Calculated properties

Formula  Symmetry  Case  Method  Result
SrLaZn2Si2  P-3m1  (0001) surface, ending in ZnSi over La and, on the other side, ending in Sr over ZnSi  r²SCAN  mean specific surface energy 1.01 J/m2; half the trace of the mean surface stress tensor (tensile positive) -0.6 N/m
Hg2ZnSe3  Cc  (110) surface, ending in Se over Hg and, on the other side, ending in Hg over Se and Zn  r2SCAN+rVV10  mean specific surface energy 0.49 J/m2; half the trace of the mean surface stress tensor (tensile positive) 0.0 N/m
hexagonal Pr5Sn3(0001) surface  P63/mcm, #193  Pr3Sn3-terminated, with 2 Pr beneath and, on the other side, terminated by 2 Pr, with Pr3Sn3 beneath  r²SCAN  mean specific surface energy 0.86 J/m2; half the trace of the mean surface stress tensor (tensile positive) 0.0 N/m
Tb3GaO6  Cmc21  (111) surface, ending in half a plane of GaO over Tb and, on the other side, ending in half a plane of GaO over O  r²SCAN  mean specific surface energy 1.73 J/m2; half the trace of the mean surface stress tensor (tensile positive) 0.2 N/m
hexagonal HfCo3B2(10-10) surface  P6/mmm, #191  HfCo-terminated, with B beneath and, on the other side, B-terminated, with 2 Co beneath  r²SCAN  mean specific surface energy 3.01 J/m2; half the trace of the mean surface stress tensor (tensile positive) 1.9 N/m
cubic YSn3(100) surface  -  YSn-terminated, with 2 Sn beneath and, on the other side, terminated by 2 Sn, with YSn beneath  r²SCAN  mean specific surface energy 0.59 J/m2; half the trace of the mean surface stress tensor (tensile positive) 1.9 N/m
rhombohedral Sc4RhPt2Zn(10-11) surface  R-3m, #166  Zn-terminated, with Sc beneath and, on the other side, Sc-terminated, with Pt, Sc and Rh beneath  r²SCAN  mean specific surface energy 1.57 J/m2; half the trace of the mean surface stress tensor (tensile positive) 1.3 N/m
hexagonal YMgPd(11-20) surface  P-62m, #189  terminated by half a layer of Mg, with 2 Y beneath and, on the other side, terminated by half a layer of Mg, with 2 Mg beneath  r²SCAN  mean specific surface energy 1.13 J/m2; half the trace of the mean surface stress tensor (tensile positive) 1.3 N/m
cubic MgHfRhIr(100) surface  F-43m, #216  RhIr-terminated, with MgHf beneath and, on the other side, MgHf-terminated, with RhIr beneath  r²SCAN  mean specific surface energy 2.72 J/m2; half the trace of the mean surface stress tensor (tensile positive) 1.3 N/m
Zr8Si  I4/mmm  (110) surface, ending in Zr2Si over Zr and, on the other side, ending in Zr over 2 Zr  r²SCAN  mean specific surface energy 1.55 J/m2; half the trace of the mean surface stress tensor (tensile positive) 2.4 N/m
cubic TaRuRhZn(111) surface  F-43m, #216  Ru-terminated, with Ta beneath and, on the other side, Zn-terminated, with Rh beneath  r²SCAN  mean specific surface energy 2.98 J/m2; half the trace of the mean surface stress tensor (tensile positive) 2.4 N/m
Cr4As3  Cm  (100) surface, ending in Cr over As, Cr and As  r²SCAN  mean specific surface energy 1.20 J/m2; half the trace of the mean surface stress tensor (tensile positive) 0.8 N/m
tetragonal Ca2Pt4P3(101) surface  I-4m2, #119  terminated by half a layer of Ca, with Pt, Ca and P beneath and, on the other side, terminated by half a layer of Ca, with Pt beneath  r²SCAN  mean specific surface energy 1.26 J/m2; half the trace of the mean surface stress tensor (tensile positive) 0.8 N/m
hexagonal Ca3AuAl3Si2(10-11) surface  P-62m, #189  terminated by half a layer of Al, with Ca beneath  r²SCAN  mean specific surface energy 1.19 J/m2; half the trace of the mean surface stress tensor (tensile positive) 0.7 N/m
tetragonal Ho2Au2Sn(100) surface  P42/mnm, #136  terminated by 2 Sn, with 2 Au beneath and, on the other side, terminated by 2 Au, with Ho beneath  r²SCAN  mean specific surface energy 1.15 J/m2; half the trace of the mean surface stress tensor (tensile positive) 1.9 N/m
monoclinic Ba12RhPd5(001) surface  C2/m, #12  terminated by 3 Ba, with RhPd2 beneath and, on the other side, terminated by 3 Ba, with 3 Pd beneath  r2SCAN+rVV10  mean specific surface energy 0.28 J/m2; work of cleavage 34.8 meV/Å^2; half the trace of the mean surface stress tensor (tensile positive) -0.1 N/m
orthorhombic La3Y2Mg3(013) surface  Immm, #71  Mg-terminated, with Mg and Mg beneath and, on the other side, Y-terminated, with La beneath  r²SCAN  mean specific surface energy 0.92 J/m2; half the trace of the mean surface stress tensor (tensile positive) 0.9 N/m
monoclinic Zn3Te2Se(010) surface  Cc, #9  Zn2TeSe-terminated, with Zn2TeSe beneath and, on the other side, Zn-terminated, with 2 Te beneath  r2SCAN+rVV10  mean specific surface energy 0.46 J/m2; half the trace of the mean surface stress tensor (tensile positive) 0.4 N/m
cubic TiFe4Sn(111) surface  F-43m, #216  Sn-terminated, with Fe beneath and, on the other side, terminated by 3 Fe, with Ti beneath  r²SCAN  mean specific surface energy 1.80 J/m2; half the trace of the mean surface stress tensor (tensile positive) 1.2 N/m
triclinic Gd5Y11O24(01-1) surface  P1, #1  GdO3-terminated, with 2 Y beneath and, on the other side, YO2-terminated, with O beneath  r²SCAN  mean specific surface energy 1.31 J/m2; position of filled surface states above the valence band edge 0.27 eV; depth of empty surface states below the conduction band minimum 0.67 eV; half the trace of the mean surface stress tensor (tensile positive) 0.3 N/m
CsCl-type MgAg(111) surface  -  Ag-terminated, with Mg beneath and, on the other side, Mg-terminated, with Ag beneath  r²SCAN  mean specific surface energy 1.12 J/m2; half the trace of the mean surface stress tensor (tensile positive) 0.6 N/m
tetragonal LaPt2Ge2(001) surface  P4/nmm, #129  La-terminated, with Pt beneath and, on the other side, Ge-terminated, with 2 Pt beneath  r²SCAN  mean specific surface energy 1.41 J/m2; half the trace of the mean surface stress tensor (tensile positive) 0.5 N/m
FeTi4S8  C2/m  (20-1) surface, ending in 4 S over 4 Ti and, on the other side, ending in Fe over 4 S  r²SCAN  mean specific surface energy 0.41 J/m2; half the trace of the mean surface stress tensor (tensile positive) -0.4 N/m
monoclinic ZnBe2Se3(33-1) surface  Cc, #9  Se-terminated, with ZnBe2Se2 beneath and, on the other side, ZnBe2Se2-terminated, with Se beneath  r²SCAN  mean specific surface energy 0.50 J/m2; depth of empty surface states below the conduction band minimum 0.28 eV; half the trace of the mean surface stress tensor (tensile positive) 0.4 N/m
orthorhombic HfMnSi(100) surface  Pnma, #62  terminated by half a layer of Hf, with Hf beneath and, on the other side, terminated by half a layer of Hf, with Mn beneath  r²SCAN  mean specific surface energy 2.57 J/m2; half the trace of the mean surface stress tensor (tensile positive) 0.6 N/m
tetragonal SrPdGe3(101) surface  I4mm, #107  terminated by half a layer of Sr, with Ge beneath  r²SCAN  mean specific surface energy 0.88 J/m2; half the trace of the mean surface stress tensor (tensile positive) 1.2 N/m
tetragonal Sr2NiPt3Al4(101) surface  P-4m2, #115  terminated by half a layer of Sr, with PtAl beneath and, on the other side, terminated by half a layer of Sr, with NiAl beneath  r²SCAN  mean specific surface energy 1.19 J/m2; half the trace of the mean surface stress tensor (tensile positive) 0.9 N/m
orthorhombic Bi3TiO7(111) surface  C2221, #20  O-terminated, with O and Bi2O beneath and, on the other side, Ti-terminated, with O beneath  r²SCAN  mean specific surface energy 0.52 J/m2; half the trace of the mean surface stress tensor (tensile positive) 0.4 N/m
tetragonal LaRu2GeP(001) surface  I4mm, #107  terminated by half a layer of La, with P beneath and, on the other side, terminated by half a layer of La, with Ge beneath  r²SCAN  mean specific surface energy 1.20 J/m2; half the trace of the mean surface stress tensor (tensile positive) 1.0 N/m
tetragonal Zr5Si2Te(101) surface  I4/mcm, #140  Si-terminated, with Zr beneath and, on the other side, Zr-terminated, with Zr and Zr beneath  r²SCAN  mean specific surface energy 1.94 J/m2; half the trace of the mean surface stress tensor (tensile positive) 1.5 N/m
Cu3Au-type TiPt3(110) surface  -  TiPt-terminated, with 2 Pt beneath and, on the other side, terminated by 2 Pt, with TiPt beneath  r²SCAN  mean specific surface energy 2.38 J/m2; half the trace of the mean surface stress tensor (tensile positive) 1.2 N/m
orthorhombic Ba2Cu3O5(001) surface  Immm, #71  Cu-terminated, with O beneath and, on the other side, Ba-terminated, with O beneath  r²SCAN  mean specific surface energy 0.49 J/m2; half the trace of the mean surface stress tensor (tensile positive) 1.2 N/m